Computed values

* orthorhombic Hf0.5Zr0.5O2 sandwiched between two TiN(111) electrodes with 5.6 extra O/nm², interstitial H (2.2 Å into the orthorhombic Hf0.5Zr0.5O2 from the electrode's outer plane that the polarization points away from; nearest its centre are H at 0.0 Å, Zr at 1.9 Å and Zr at 2.1 Å) in a stack: PBEsol on r2SCAN geometries (remark: atoms' shifts narrowly missed their lab check; one small model of the interface; the oxide has a head-to-head domain wall) change in initial-state Zr 3d binding energy caused by the defect at one atom 1.9 Å from its centre -0.39 eV, change in initial-state Zr 3d binding energy caused by the defect at one atom 2.1 Å from its centre -0.16 eV, change in initial-state O 1s binding energy caused by the defect at one atom 2.1 Å from its centre -0.15 eV, change in initial-state Ti 2p binding energy caused by the defect at one atom 2.1 Å from its centre 0.13 eV, defect-induced O 1s core-level binding energy shift (initial-state approximation, single atom at 2.2 Å from the defect centre, lower-valued of 2 groups there) -0.07 eV, defect-induced O 1s BE shift without final-state effects (one atom 2.2 Å from the defect center, higher signed value of the 2 site types there) -0.01 eV
* amorphous ZrO2 on amorphous Al2O3, O vacancy (charge +1; spin moment 1 μB; 1.7 Å into the amorphous ZrO2 from the interface; nearest its centre are O at 1.4 Å, Al at 1.6 Å and O at 1.7 Å) in a stack: PBEsol on HSE06 geometries (remark: atoms' shifts narrowly missed their lab check; one small model of the interface; includes a wider rearrangement of the stack; the carrier is trapped on other atoms nearby) defect-induced Zr 3d core-level binding energy shift (initial-state approximation, single atom at 3.5 Å from the defect centre, lower-valued of 2 groups there) -0.27 eV, defect-induced Zr 3d BE shift without final-state effects (one atom 3.5 Å from the defect center, higher signed value of the 2 site types there) 0.88 eV, change in initial-state O 1s binding energy caused by the defect at one atom 3.6 Å from its centre 0.35 eV, change in initial-state O 1s binding energy caused by the defect at one atom 3.7 Å from its centre 0.16 eV, change in initial-state Al 2p binding energy caused by the defect at one atom 3.7 Å from its centre 0.03 eV
* o-Hf0.5Zr0.5O2(100)/a-SiO2 heterostructure, interstitial H (charge -1; 3.4 Å into the orthorhombic Hf0.5Zr0.5O2 from the interface; nearest its centre are H at 0.0 Å, Zr at 2.0 Å and Hf at 2.0 Å) in a stack: PBEsol on HSE06 geometries (remark: atoms' shifts narrowly missed their lab check; one small model of the interface; the alloy is an ordered stand-in) change in initial-state Zr 3d binding energy caused by the defect at one atom 2.0 Å from its centre -0.39 eV, change in initial-state Hf 4f binding energy caused by the defect at one atom 2.0 Å from its centre -0.31 eV, defect-induced O 1s core-level binding energy shift (initial-state approximation, single atom at 2.1 Å from the defect centre, lower-valued of 2 groups there) -0.39 eV, defect-induced O 1s BE shift without final-state effects (one atom 2.1 Å from the defect center, higher signed value of the 2 site types there) -0.18 eV, defect-induced initial-state O 1s binding-energy shift averaged over 2 atoms 2.3 Å from the defect center -0.03 eV, change in initial-state O 1s binding energy caused by the defect at one atom 2.4 Å from its centre -0.20 eV